Simulation summary

* Zr₄Mo [I4/m, #87], on the lattice of Ti4Mo: PBEsol density of states within about 0.2 eV of the Fermi level 1.043 states/eV per atom, Drude plasma energy (mean over directions) 6.326 eV, Drude plasma energy (in the basal plane) 5.966 eV, Drude plasma energy (along c) 6.991 eV, resistivity times mean free path, ρλ (mean over directions) 6.409 10⁻¹⁶ Ω m², resistivity times mean free path, ρλ (in the basal plane) 7.359 10⁻¹⁶ Ω m²
* Ge2MnSe4 [R-3m], at 2 GPa: r2SCAN+rVV10 (remark: without LO-TO splitting) highest zone-center phonon frequency 265 cm-1
* Na₂Li₂CaP₂ [R-3m, #166]: WC formation energy -0.73 eV/atom
* ordered PbSe₀.₅S₀.₂₅Te₀.₂₅ [Cm, #8]: HISS+SOC (remark: doubtful: the k-points may have missed a band edge, or a crossing of bands) computed smallest direct gap 0.812 eV